DFT results

1. tetragonal Ta<sub>3</sub>WMn<sub>2</sub>(1 1 0) surface (P4/mmm), d<sub>slab</sub> = 8.7 Å: r2SCAN work function 4.77 eV
2. monoclinic K<sub>2</sub>Ge<sub>2</sub>F<sub>4</sub>ICl (Pm): LDA (remark: doubtful) m<sub>h</sub>* (harmonic average over directions) 0.473 m₀
3. trigonal Na<sub>2</sub>MoF<sub>6</sub> (P-31m), neutral antisite Mo on the Na sublattice (MoNa), 27-atom supercell, elemental reference states: r2SCAN defect formation energy 3.26 eV
4. triclinic Bi<sub>4</sub>Ta<sub>2</sub>O<sub>11</sub> (P-1), Zn incorporated on the Bi sublattice (ZnBi) (site 3 of 4), substitution level 1/8: PBEsol ΔE<sub>sub</sub> 1.48 eV
5. LaNi<sub>2</sub>SnP, (100)-oriented film, around 11 Å in thickness, indices relative to the ordered structure's axes: HSE06 computed E<sub>g</sub> 0.00 eV
6. Mg2NbIn (P4/mmm), Zn substituting for In, 1 in 8: r2SCAN ΔE<sub>sub</sub> 0.38 eV
7. tetragonal Nb<sub>2</sub>Rh(1 0 1) surface (I4/mcm), d<sub>slab</sub> = 6.0 Å: r2SCAN N(E) within ~0.2 eV of E<sub>F</sub> 0.990 states/eV per atom
8. tetragonal Ti<sub>2</sub>MnPt<sub>2</sub>CuAl<sub>2</sub> (P-4m2): rev-vdW-DF2 N(E) within ~0.4 eV of E<sub>F</sub> 0.520 states/eV per atom